Simulation summary

Y diffusion in bulk hcp Ru by PBEsol (remark: the same calculation in r2SCAN missed its lab check) → activation energy including any defect formation 4.59 eV
Ga/Mo co-substituted rutile TiO2 (2 Ga and 1 Mo per 16 f.u., each replacing one Ti), energetically most favorable arrangement found, stress-free monoclinic cell (Cm), referred to ideal rutile axes with a ≤ b by PBEsol (remark: not checked against measurements; functionals disagree on whether it's polar; the cell is polar, so this may be a frozen ferroelectric's response; undoped rutile TiO2 comes out much too soft; includes local shifts around the defects) → ionic polarization from formal charges 7.1 μC/cm²
hexagonal La2O3 in P-3m1, Ge_La defect, spin-1/2 defect with charge 0 in a roughly C_3v configuration by HSE06 (remark: this charge is never the stable one) → net spin on all the Ge atoms 0.44 electrons, net spin on all the La atoms 0.06 electrons, net spin on all the O atoms 0.51 electrons
nickel incorporated on the ruthenium sublattice at the Σ5 (210) symmetric tilt grain boundary about [001] in CsCl-type RuAl, with 0.84 solute atoms per square nanometre by RPBE (remark: not checked against measurements; the solute's site lies off the boundary plane) → segregation energy from the same sort of site in bulk RuAl (negative if bound) (most stable site) 0.09 eV
amorphous GeO2, one Ar atom, at one cell's lowest site, centred 3.25 Å from the nearest atom of the undisturbed glass, closest contact Ar to O 3.29 Å by r²SCAN on r²SCAN+rVV10 geometries (remark: not checked against measurements; a learned potential made the glass) → solution energy (from the free gas, negative if bound) -0.09 eV
InGaZnO4 (space group R3m) doped with 1.4×10²¹ cm⁻³ B on 11.1% of the In sites, Ga/Zn layer-ordered crystal, periodic neutral dopants on C_s sites, pristine r2SCAN cell, no SOC by HSE06 on r²SCAN geometries (remark: not checked against measurements; another form is close in energy, and other methods may prefer it) → band velocity relative to the undoped band's (corrected for the array's band folding, conduction band, at the level that one electron per dopant would reach) 0.95, spectral weight kept by the unfolded band (conduction band, at the level that one electron per dopant would reach) 88 %, share of the band on B (conduction band, at the level that one electron per dopant would reach) 0.7 %, share of the band on the replaced atom before doping (conduction band, at the level that one electron per dopant would reach) 2.9 %
polar-oriented GaN with SiO2 overlayers, Ga atom (bonded to 3 N at 1.87 to 1.89 Å; 2.3 Å from the defect's centre; 1.1 Å into the GaN from the interface at the Ga face (0001) of GaN) at an O vacancy (charge +2; 0.7 Å into the amorphous SiO2 from the interface at the Ga face (0001) of GaN) in a stack by r²SCAN ΔSCF on HSE06 geometries (remark: atoms' shifts narrowly missed their lab check; one small model of the interface) → core-level Ga 2p binding-energy shift (relative to the same atom without the defect) 1.33 eV
single Mn adatom at a square-microfacet (A-type) step on the Ir(111) surface by transition-state theory on r²SCAN+rVV10 (remark: this method missed its lab check on barriers) → rate per path of descending the step by a hop (25 °C) 8.3e+07 s⁻¹, rate per path of descending the step by a hop (100 °C) 6.6e+08 s⁻¹, rate per path of descending the step by a hop (250 °C) 6.9e+09 s⁻¹, rate per path of descending the step by a hop (400 °C) 2.6e+10 s⁻¹
the gas-phase oxygen transfer RuCl2(CO)2 + N2O → RuOCl2(CO)2 + N2 by PBE0-D3(BJ)//ωB97X-D3(BJ) (remark: the same calculation in ωB97M-V missed its lab check on transition metals' reaction enthalpies; spin-contaminated; a ground state's spin is unsure) → reaction enthalpy at 298 K -26.4 kJ/mol
interstitial H in a non-crystalline In-Ga-Zn mixed oxide (In:Ga:Zn = 5:1:3 by moles of metal), averaged across sites by HISS + transition-state theory with r²SCAN prefactors (remark: a learned potential made the glass; not checked against measurements; leaves out hops that are too fast for the theory, which lowers the mean) → log10 of the lowest-barrier hop's rate per second (charge +1, the proton moves to another O, at 400 °C) 7.4
As vacancy complexed with 2 H near the Al2O3/As-terminated GaAs(001) heterointerface, at a depth of 0.7 Å in GaAs, measured from interface 1 between its upper As-terminated (001) face and Al2O3 by HISS (remark: one site in one model; the same calculation in HSE06 missed its lab check) → transition level above valence band of GaAs (+1/-1) 0.63 eV
reaction MoH2Cp2* → MoH2(cyclo[CCHCHCHCH])(Cp)* + H* on Mo(321) precovered with 1.8 (Cp) per nm², slab area 1.67 × 10⁻¹⁴ cm² per cell by harmonic transition-state theory on rev-vdW-DF2 (remark: this method missed its lab check on clean surfaces' barriers; an adsorbate's ring lies on the surface, and has nearly left its metal; an adsorbed state may be short-lived; it may split as it lands; may be too fast, as any rise to the separated fragments isn't counted) → log10 of the forward rate constant in s⁻¹ (200 °C) 7.1, log10 of the forward rate constant in s⁻¹ (300 °C) 8.0, log10 of the forward rate constant in s⁻¹ (400 °C) 8.6
amorphous In-Ga-O with In:Ga = 3:1, O atom (neighbours Ga at 1.88 Å (which has 3 O), In at 2.20 Å (6 O), In at 2.20 Å (5 O), In at 2.26 Å (6 O); 3.41 Å from the defect) at an O vacancy holding one H (charge -1; as H on metal; the missing O was bonded to 3 In and 1 Ga; nearest metals Ga at 1.7 Å, In at 1.9 Å, In at 2.4 Å, In at 2.5 Å and In at 3.6 Å) by LAK on r²SCAN geometries (remark: such values missed their lab check; a learned potential made the glass; it may ionize in a larger cell; metals trap two of the electrons, and in HSE06 such forms are almost never as stable as charge +1) → quadrupole coupling C_Q of ¹⁷O -1.60 MHz, field-gradient asymmetry η 0.71
Rh(CH2CHCH2)3 adsorbed on the Rh (100) facet by optB88-vdW//rev-vdW-DF2 (remark: the same calculation in rev-vdW-DF2 missed its lab check on binding energies; a bond is so stretched that an adsorbate may be little more than its pieces) → harmonic free energy of adsorption at 10 Pa (200 °C) -2.84 eV, harmonic free energy of adsorption at 10 Pa (300 °C) -2.55 eV, harmonic free energy of adsorption at 10 Pa (400 °C) -2.27 eV
wurtzite AlN with As on 8.33% of the anion sites, stress-free, Al48N44As4 cell, uniform polarization reversal through the layered hexagonal structure by r2SCAN (remark: the same calculation in r2SCAN+rVV10 missed its lab check; real films switch at far lower fields) → intrinsic coercive field from the path's steepest slope (forward) 68.4 MV/cm, intrinsic coercive field from the path's steepest slope (backward) 67.6 MV/cm
Zn2SnO4 (P4122) with 25% of the Sn sites occupied by W (3.1×10²¹ cm⁻³), periodically doped with neutral impurities, r2SCAN cell parameters from before doping, excluding SOC by LAK on r²SCAN geometries (remark: not checked against measurements; dopant states pin the Fermi level, so the carrier count is an estimate) → Fermi level above the conduction band edge 0.194 eV
fluorine-passivated wurtzite ZnO(10-10) with 11.9 fluorine atoms per nm², ligand transfer F* + AlF(CH3)2 → CH3* + AlF2(CH3), which hands CH3 to a top Zn atom (originally bonded to 4 F and 1 O), periodic surface cell, 1.34 nm² in area by transition-state theory on RPBE//r²SCAN+rVV10 (remark: r2SCAN+rVV10 missed its lab check on barriers; a higher saddle may lie on the way; the surface is metastable, as it has a lower form) → log10 of the rate constant of crossing the barrier in s⁻¹ (from the adsorbed state, 150 °C) 1.7, log10 of the rate constant of crossing the barrier in s⁻¹ (from the adsorbed state, 250 °C) 3.7, log10 of the rate constant of crossing the barrier in s⁻¹ (from the adsorbed state, 350 °C) 5.1
4H-SiC, pair made of beryllium incorporated on the silicon sublattice and vanadium incorporated on the silicon sublattice, minimum-energy configuration at every charge state by DD-r²SCAN (remark: not checked against measurements) → relaxation volume (charge -1, Fermi level at the valence band top) 1.0 Å³, relaxation volume (charge -1, Fermi level at the conduction band bottom) 0.6 Å³, slope of the formation energy with tensile biaxial strain in the (001) plane (charge -1, Fermi level at the valence band top) -41 meV/%, slope of the formation energy with tensile strain under uniaxial stress along [100] (charge -1, Fermi level at the valence band top, minimum over orientations) -36 meV/%, slope of the formation energy with tensile strain under uniaxial stress along [100] (charge -1, Fermi level at the valence band top, maximum over orientations) -7 meV/%
amorphous Al2O3 film on amorphous SiO2, Al atom (bonded to 3 O at 1.68 to 1.79 Å and 1 H at 1.69 Å; bonded to the added H; 1.2 Å into the amorphous Al2O3 from the interface) at an O vacancy with added H (charge +1; 1.1 Å into the amorphous Al2O3 from the interface) in a stack by r²SCAN ΔSCF on HSE06 geometries (remark: atoms' shifts narrowly missed their lab check; one small model of the interface; the frozen core made Al's shifts 12% off in test molecules) → core-level Al 2p binding-energy shift (relative to the mean line inside the amorphous Al2O3 without the defect) 0.82 eV
Si dangling bond (backed by two O and one Si) with added Br near the interface of SiO2 on Si(001) (model 2), depth in a-SiO2 = 0.9 Å, relative to interface 1 by HISS (remark: one site in one model; a nearby site is lower; a lower state of another sort isn't counted; the site was built around H, so may be tight; a lower structure may be missing; its depth differs with its charge; not checked against measurements) → binding energy (positive if bound) relative to a free Br atom (charge 0 before and after) 3.61 eV
C in Fd-3m, O on C's site next to O on C's site, charge -1, Cs but nearly C2h symmetry by RPBE at r²SCAN's lattice → mean distance from O to 2 C neighbours (for the defect's O with the shorter distance to its nearest C) 1.388 Å, mean distance from O to 2 C neighbours (for the defect's O with the longer distance to its nearest C) 1.388 Å
clean W(110), ordered monolayer of the carboxylic acid C12H25NO2 (R-COOH → RCOO* + ½ H2, R = 11-aminoundecyl), 4.04 molecules/nm², 2 per cell by optB88-vdW on rev-vdW-DF2 geometries (remark: this kind of calculation missed its lab check; such changes were mostly too negative; noisy by about 0.05 eV; a carboxylate has bent over, and binds through its carbon too) → change in work function on coating -2.16 eV
ordered Sc0.125Al0.875N in Cm, Ag_Al defect, ordered alloy, Wyckoff position 2a, coordinated by 4 N at an average distance of 1.91 Å by r²SCAN with HSE06 band edges + a polaron self-interaction correction (remark: less sure for a partly filled d or f shell; may be too deep; the host's gap may be too narrow) → transition level above valence band (-1/-2) 2.54 eV, transition level below conduction band (-1/-2) 2.80 eV
H3PO4 attack on a Hf(OH)3-OHf(OH)3 cluster representing HfO2 with Hf–O bond rupture in aqueous medium, 2 additional explicit water molecules, 1 M etchant, pathway in which the metal first binds the incoming group by LC-ωPBE-D3(BJ)/SMD//B3LYP-D4 (remark: this method missed its lab check; includes the metal's uptake of water; the metal may hold too few waters; forms with a further bridge, which can be much lower, were left out) → Gibbs energy of the fourth intermediate relative to the separated reactants (with the bond whole and a new group other than water on the metal, 25 °C) -159.0 kJ/mol, Gibbs energy of the fifth transition state relative to the separated reactants (Hf-O breaks, 25 °C) -108.5 kJ/mol, Gibbs energy of the product complex relative to the separated reactants (25 °C) -112.9 kJ/mol
an extra W atom in amorphous GeS2, charge 0, mean over cells' lowest sites by r2SCAN (remark: not checked against measurements; a learned potential made the glass; the guest binds to a flaw of the glass in some cells) → solution energy (against bulk W) -1.19 eV, solution energy (against a free W atom) -9.12 eV
reaction of H3O⁺(aq) with the Ta2O5 model cluster TaO(OH)2-OTaO(OH)2 that hydrolyzes the Ta–O bond, explicit solvation by 6 extra waters, 1 molar etchant, hydrolytic mechanism by ωB97M-V/C-PCM//B3LYP-D4 (remark: this method missed its lab check; the metal has fewer neighbors than in many solids, so may react far more easily than its film; the metal may hold too few waters; ωB97M-V's barriers on metals are below measured ones; forms with a further bridge, which can be much lower, were left out) → Gibbs energy barrier at 25 °C (largest rise from the reactants or any minimum reached first) 86.0 kJ/mol, log10 of the Eyring rate per bond in s⁻¹ (25 °C, 1 mol/L of etchant) -2.3
SiH2Cl2(ads) → SiHCl2(ads) + H(ads) on Si-terminated tetragonal WSi2(112), CO-precovered at 9.6 nm⁻², slab area 1.24 × 10⁻¹⁴ cm² per cell by optB88-vdW//rev-vdW-DF2 (remark: the same calculation in rev-vdW-DF2 missed its lab check on clean surfaces' barriers; the layer has a lower arrangement that the search missed; the surface itself rearranges; counts from the reactant's rearranged layer; the top may be too high, as its layer is in a higher form than the reactant's; the search may have missed a lower arrangement of the layer; may include a further rebuilding of the surface; the layer is metastable; only an estimate, as no saddle converged; it binds differently on the clean surface) → energy of the transition state less that on the clean surface, both relative to the gas 1.74 eV
cristobalite-like GeSe2 in I-42d, I_Se defect by r²SCAN+rVV10 → Bader charge of the I atom (defect charge +1) -0.16 e, Bader charge of the I atom (defect charge -1) -0.24 e
S-for-Ir substitution at the Σ5 (310)[001] symmetric tilt grain boundary in IrAl of CsCl type, 1 solute atom per 0.85 nm² by RPBE (remark: not checked against measurements; the solute relaxes over 1 Å off that site) → segregation energy from a substitutional site in bulk IrAl (negative if bound) (most stable site) -1.55 eV
Co in Fm-3m, Nb_Co defect by PBEsol (remark: the same calculation in RPBE missed its lab check) → relaxation volume 5.0 Å³, slope of the formation energy with tensile biaxial strain in the (111) plane -109 meV/%, slope of the formation energy with tensile strain under uniaxial stress along [100] -20 meV/%
the gas-phase ligand exchange RuH3(O)F + SiH4 → RuH4(O) + SiH3F by PBE0-D3(BJ)//ωB97X-D3(BJ) (remark: not checked against measurements; a species has a lower, rearranged form) → reaction enthalpy at 298 K -138.3 kJ/mol
a free-standing (201) film of 8 cation layers cut from antipolar orthorhombic (Pbca) ZrO2, indexed on a 10.1 × 5.3 × 5.1 Å cell, with 6 H2O taken up on each face per 75 Å² cell by one-shot HSE06 on r²SCAN+rVV10 orbitals and geometries (remark: the same calculation in r2SCAN+rVV10 missed its lab check) → surface energy (mean of both faces, relative to the crystal and free H2O at 0 K) -0.1 J/m², energy change from the bare film (per H2O taken up, negative if favorable) -1.176 eV